Simulation summary

We ran r2SCAN on an H atom (neighbours In at 1.84 Å (which has 4 O), Zn at 2.13 Å (5 O); nearest O at 2.65 and 2.76 Å) at an O vacancy holding one H (charge -1; as H on metal; the missing O was bonded to 1 In, 2 Ga and 1 Zn; nearest metals Ga at 2.0 Å, Zn at 2.0 Å, Ga at 2.2 Å, In at 2.4 Å and Zn at 3.3 Å) in InGaZnO<sub>4</sub> with an amorphous structure (remark: such values missed their lab check, which had only other elements; a learned potential made the glass; it may ionize in a larger cell; metals trap two of the electrons, and in HSE06 such forms are almost never as stable as charge +1) and found that its quadrupolar coupling C_Q(²H) is 0.047 MHz and its electric-field-gradient (EFG) asymmetry η is 0.13.